Simulation summary

| compound | symmetry | system | functional | remark | result |
|---|---|---|---|---|---|
| Ru | P6₃/mmc, No. 194 | [1-210] step (for a miscut toward (10-10)) on the (10-11) surface, unreconstructed, terrace ending in a close pair of planes, one layer high, from the vicinal (20-21) surface with terraces 8.5 Å wide, lowest-energy edge termination in PBEsol, whose least coordinated atom is Ru with 8 neighbours | DFT-PBEsol | such dipoles came out smaller than the few measured ones | electric dipole moment of one repeat length of step (positive for work function change ΔΦ < 0) 0.058 D |
| α-Al₂O₃ | R-3c, No. 167 | V_O-Ge_Al pair, charge -2, spin 1/2, about C1 symmetry, nucleus: Al with 5 O at 1.87 to 2.05 Å, 2.34 Å from the atom with the most spin | DD-PBE0 on HSE06 geometries | - | quadrupole coupling constant CQ(²⁷Al) -16.6 MHz; spin-up minus spin-down electron count in the atom's Voronoi cell 0.043 electrons |
| gaseous InBr3(PMe3) | - | name: tribromo(trimethylphosphine)indium | binary-encounter-Bethe (BEB) theory on Hartree-Fock orbitals with an ωB97M-V threshold | not checked against measurements | total ionisation cross section σ_ion for 70 eV electrons 26.7 Å²; total ionisation cross section σ_ion for 100 eV electrons 25.5 Å²; total ionisation cross section σ_ion for 200 eV electrons 19.7 Å²; total ionisation cross section σ_ion for 500 eV electrons 11.4 Å²; total ionisation cross section σ_ion for 1000 eV electrons 6.90 Å² |
| O dopant on the N sublattice at the (10-10)-plane 180° domain wall in wurtzite AlN | - | the zigzag inversion boundary IDB*, charge +1, one defect per 93 Å² of wall, wall moving held flat | HSE06 on r2SCAN+rVV10 geometries | not checked against measurements | clean-wall barrier for an equal wall area 3.071 eV |
| a-Si₃N₄ surface bearing 4.3 NH₂ groups and 4.3 NH groups per nm² | - | reaction [C11H19O2]* + HfCp(NMe2)3 → NMe2* + [C11H19O2]Hf(C5H5)(NMe2)2 (HfCp(NMe2)3 = (cyclopentadienyl)tris(dimethylamido)hafnium) at a full inhibitor layer of 2,2,6,6-tetramethyl-3,5-heptanedione (enol) (bound by Hthd + NH2* → C11H19O2* + NH3; 1.7 per nm²), less one molecule per cell,, 1.16 nm² cell, gas at 10 Pa | transition-state theory on HSE06-D3(BJ)//r2SCAN+rVV10 | not checked against measurements; from a constrained structure, not a true saddle; its edge-sharing tetrahedra may be unusually reactive; one patch of a glass that a learned potential made; the final products' energy is unknown; the reference layer relaxed to a lower form; the slab has a lower form; with estimated vibrations | log10 of the net rate per site in s⁻¹ at 150 °C, ignoring competing reactions -60.3; log10 of the net rate per site in s⁻¹ at 250 °C, ignoring competing reactions -49.8; log10 of the net rate per site in s⁻¹ at 350 °C, ignoring competing reactions -42.5 |
| melt-quenched amorphous InGaZnO₄ (quench rate 270 K/ps) | - | O atom (bonded to 1 In and 2 Ga at 1.92 to 2.17 Å), defect-free, quenched sample 8 | r2SCAN with semicore states | such values missed their lab check; a learned potential made the glass | ¹⁷O quadrupole coupling constant (C_Q) 3.01 MHz |
| Rb–Zr pair (neutral atoms, isolated) | - | lowest electronic state found, head-on collision, by centre-of-mass energy | scalar-relativistic CCSD(T) | not checked against measurements | minimum approach distance at an energy of 1000 eV 0.639 Å; minimum approach distance at an energy of 3000 eV 0.459 Å |
| the gas-phase reaction BH2(NMe2) → BH3 + MeN=CH2 | - | - | PBE0-D3(BJ) | not checked against measurements | reaction enthalpy ΔHr at T = 298 K 274.0 kJ mol⁻¹; ΔS(298 K, 1 bar) for the reaction 159 J/(mol K) |
| the reaction Si(CH3)(OC(CH3)(CHC(CH3)(O)))* → SiOC(CH3)(CHC(CH3)(O))* + CH3* on Mo(110) | - | - | rev-vdW-DF2 | - | length of the breaking C-Si bond in the transition state 2.25 Å; abs(ν_imag) at the TS, rigid slab 347 cm⁻¹; Bader charge on the adsorbate in the transition state (net) -1.88 e; ΔE_ZPE‡ for the forward reaction -0.09 eV |
| tetragonal (P42/nmc) HfO2 with Si on 12.5% of the cation sites, with the dopants filling adjacent cation planes in turn, normal to the polar phase's c axis | - | stress-free, Hf28Si4O64 cell | DFT-r2SCAN | not checked against measurements; the tetragonal cell is distorted, and is tetragonal only on average | shortest pseudocubic lattice parameter 5.004 Å; intermediate axis length of the pseudocubic unit cell 5.005 Å; max(apc, bpc, cpc) 5.238 Å |
| dissociative attachment process e + (SiF₃)₂O → F + SiF₃OSiF₂⁻ in the gas phase | - | parent molecule: hexafluorodisiloxane | B2GP-PLYP-D3(BJ)//ωB97X-D3(BJ) | not checked against measurements | thermochemical threshold at 0 K 4.33 eV |
| gaseous tris(dimethylamido)indium (In(NMe2)3) | - | N atom (bonded to 2 C and In; one of 3 alike), isolated molecule | r2SCAN ΔSCF on r2SCAN+rVV10 geometries | its lab check passed, but lacked some of these elements | binding energy Eb of the nitrogen 1s level with respect to the vacuum level on a scale anchored to one measured peak 403.22 eV; N 1s binding energy shift relative to N bonded to 3 H in gas-phase NH₃ -2.30 eV; initial-state part of BE(N 1s) − BE(1s of N bonded to 3 H in NH₃ gas) 0.06 eV; final-state component ΔE_final of the N 1s shift from N bonded to 3 H in NH₃ gas -2.36 eV |
| gaseous IrCl2(OH) | - | name: dichloro(hydroxo)iridium | ωB97M-V//ωB97X-D3(BJ) | not checked against measurements | E(neutral) − E(anion) at the anion's equilibrium geometry 3.30 eV |
| the gas-phase reaction In(nBu)Cl2 → InHCl2 + C4H8 | - | C4H8: 1-butene | r2SCAN-D4//PBE0-D3(BJ) | not checked against measurements | reaction enthalpy ΔHr at T = 298 K 113.3 kJ mol⁻¹ |
| polar orthorhombic (Pca21) ZrO2 with Sr on 3.12% of the cation sites and compensating vacancies on 1.56% of the O sites | - | (001) film at +2% biaxial strain, one quasi-random Zr31SrO63 cell | r2SCAN+rVV10 | not checked against measurements | a 5.387 Å; b-axis lattice parameter 5.167 Å; lattice constant c 5.047 Å |
| H-terminated Si(110) except at the reaction site | - | reaction Cl* + H* → HCl(g) (recombinative desorption) at two bonded surface atoms (Si-Cl and Si-H), 1.25 nm² cell | HSE06-D3(BJ)//r2SCAN+rVV10 with a ωB97M-V cluster correction | r2SCAN+rVV10 missed its lab check on barriers | ΔE‡ 2.85 eV; energy barrier of the reverse surface reaction, from adsorbed products 0.04 eV; effective energy barrier including the desorption step (largest climb from any state to any later state) 3.14 eV |
| amorphous HfO₂/amorphous In₃GaZn₂O₈ heterostructure | - | O atom (bonded to 3 Hf at 2.00 to 2.21 Å; 0.3 Å from the defect's centre; 4.3 Å into the amorphous HfO2 from the interface) at an O vacancy (charge +2; 4.4 Å into the amorphous HfO2 from the interface) in a stack | HSE06 ΔSCF | atoms' shifts narrowly missed their lab check; one small model of the interface; includes a wider rearrangement of the stack; atoms move off their sites; the defect has rebonded away from its first site; includes this model's interface dipole | O 1s binding energy shift relative to the average inside the defect-free amorphous In₃GaZn₂O₈ 0.37 eV |
| solid Sc(hfac)3 | - | molecular crystal, space group P-3, 6 formula units per primitive cell, hypothetical packing copied from the Mo analogue | rev-vdW-DF2 | this method missed its lab check on differences between like compounds; probably too high, as the crystal has no thermal expansion or disorder; a very soft mode may overstate the entropy and pressure | entropy of sublimation at 298 K and 1 bar 336 J/(mol K) |
| isolated Hf atom on suspended pristine single-layer h-BN | - | - | HSE06+rVV10 on r2SCAN+rVV10 geometries | not checked against measurements | ΔE‡ for passage through the sheet, relative to the landing site 4.06 eV |
| TiN | Fm-3m, No. 225 | [010]-oriented step edge on the (100) face, unreconstructed, one layer high, from the vicinal (501) surface with terraces 10.5 Å wide, for the Ti atom with 4 neighbours within 2.53 Å | DFT-PBEsol | - | displacement u⊥ from the bulk lattice site (normal to the vicinal plane, positive outwards) -0.11 Å; mean signed deviation of bond lengths from their bulk values -3.6 %; occupied d-band center relative to the Fermi level -3.28 eV |
| Hf₀.₅Zr₀.₅O₂ in the polar orthorhombic Pca2_1 structure doped with Sn at 6.25% of cation sites and containing uncompensated O vacancies at 3.12% of O sites | - | stress-free, one quasi-random Hf15Zr15Sn2O62 cell, uniform polarization reversal through the tetragonal structure | r2SCAN+rVV10 | not checked against measurements; the tetragonal structure is distorted | polarisation switching barrier 64.4 meV per formula unit; reaction energy of polarization switching, E_final − E_initial, without dopant rearrangement 59.5 meV per formula unit; ½ΔP on switching, c-axis component 44.0 μC/cm2 |
| bare W(110) | - | reaction MoCl5 → MoCl4* + Cl* at a full inhibitor layer of aniline (bound by aniline → C6H6N* + ½ H2; 2.0 per nm²), 1.48 nm² cell, gas at 10 Pa | transition-state theory on optB88-vdW//r2SCAN+rVV10 | not checked against measurements; an unconfirmed saddle; its electronic state is in doubt; other bonds change too; with estimated vibrations | log10 of the rate constant of the reverse reaction in s⁻¹ at 400 °C 10.4; log10 of the reaction probability at 400 °C 0.0 |
| gaseous Ru(EtCp)Et | - | name: ethyl(ethylcyclopentadienyl)ruthenium | ωB97X-D3(BJ) | - | ZPE 5.605 eV |
| amorphous In-Ga-Zn oxide (In:Ga:Zn = 1:3:6) | - | O atom (neighbours Ga at 1.90 Å (which has 4 O), Zn at 1.96 Å (3 O), Zn at 2.03 Å (5 O), Zn at 2.07 Å (3 O); 2.93 Å from the defect) at an O vacancy (charge 0; the missing O was bonded to 1 Ga and 3 Zn; nearest metals Ga at 1.6 Å, Zn at 1.6 Å, Zn at 1.9 Å, Zn at 2.5 Å and Zn at 3.3 Å) | r2SCAN ΔSCF | not checked against measurements; a learned potential made the glass | O 1s core-level shift (CLS) from the mean O binding energy in the pristine film 0.25 eV |
| isolated Cu atom on a suspended pristine 1H-MoS₂ monolayer | - | - | r2SCAN+rVV10 | not checked against measurements | ΔE‡ for passage through the sheet, relative to the landing site 4.06 eV |
| the aqueous cleavage of the Si-O bond of Si(CH2SiH3)(OH)2-OSiH3 (a cluster model of a low-k film or a silane's monolayer) by OH⁻ | - | 3 further explicit waters, etchant at 1 mol/L, associative path | ωB97M-V/SMD//B3LYP-D4 | this method missed its lab check | G(reactant complex) − G(separated reactants) at 25 °C -17.7 kJ mol⁻¹; ΔG of TS1 for Si-O bond formation at 25 °C with respect to the separate reactants 46.1 kJ mol⁻¹; ΔGIM relative to the sum of the isolated reactants (adduct intermediate, T = 25 °C) 22.1 kJ mol⁻¹; free energy of the second transition state (Si–O bond breaking) relative to the isolated reactants at 25 °C 34.8 kJ mol⁻¹; ΔG(separated reactants → product complex) at 25 °C -10.0 kJ mol⁻¹ |
| borophosphosilicate glass (BPSG) with 3 B and 2 P atoms per 14 Si atoms (Si₂₈B₆P₄O₇₅ cell) | - | one Ar atom, at one cell's lowest site, centred 3.1 Å from the nearest atom of the undisturbed glass, closest contact Ar to O 3.19 Å | r2SCAN on r2SCAN+rVV10 geometries | not checked against measurements; the glass is a bond-switching model | energy of solution from the gas phase (negative if energetically favourable) -0.05 eV |
| Si2N2O | Cmc21 | P on Si's site, charge 0, spin 1/2, about C1 symmetry, nucleus: Si with 1 O at 1.63 Å and 3 N at 1.71 to 1.72 Å, 2.98 Å from the atom with the most spin | DFT-HSE06 | this charge is never the stable one; the isotropic part lacks core polarization | A_iso(²⁹Si) 6.04 MHz; A_dip(²⁹Si) (A∥ = A_iso + 2A_dip) -1.55 MHz |
| SiHCH₃(a) → SiCH₃(a) + H(a) on the Si-terminated (10-12) face of TaSi₂ | - | - | r2SCAN+rVV10//rev-vdW-DF2 | not checked against measurements; the surface itself rearranges | surface reaction energy ΔE, each adsorbate in its own cell -0.22 eV |
| isolated slab with 8 metal-atom layers built from bulk ferroelectric Pca21 Hf₀.₅Zr₀.₅O₂ in the (011) orientation | - | polar axis c, Hf and Zr in alternate planes, with 1 × (F⁻ added on the positive face and H⁺ added on the negative face) per 37 Å² cell | HSE06 on r2SCAN+rVV10 geometries | not checked against measurements; sensitive to the arrangement of H | vacuum level of the positively polarized surface relative to the negatively polarized surface 2.67 eV |
| gas-phase dissociative ionization e⁻ + SeH(OEt) → SeH + OEt⁺ (rearranged) + 2 e⁻ | - | - | r2SCAN-D4//ωB97X-D3(BJ) | not checked against measurements | thermochemical threshold at 0 K 8.40 eV |
| initially bare anatase TiO2(101), after adsorbing 0.9 HBr per nm² | - | reaction HBr(g) → HBr(surface, split or whole), 1.16 nm² cell | RPBE//r2SCAN+rVV10 | not checked against measurements | average reaction energy from zero to this coverage -0.43 eV |